At the r2SCAN+rVV10 with HSE06 band edges level, cubic Xe (110) on tetragonal AgInSe2 (110) shows a valence offset (film less substrate) of -2.46 eV and a conduction offset (film less substrate) of 3.63 eV.
According to HSE, Al2Si8C9O in P21 has a calculated least direct gap of 3.31 eV.
At the r2SCAN+rVV10 with HSE06 band edges level, hexagonal BeO (11-20) on cubic BaF2 (110) shows a valence offset (film less substrate) of 1.31 eV and a conduction offset (film less substrate) of 2.07 eV.
At the r2SCAN+rVV10 with HSE06 band edges level, P63/mmc MnSb(10-10) on Pm-3m BaZrO3(110) (remark: this method failed a lab check: a barrier's change between two metals on one substrate) shows an electron barrier of 0.799 eV and a hole barrier of 3.88 eV.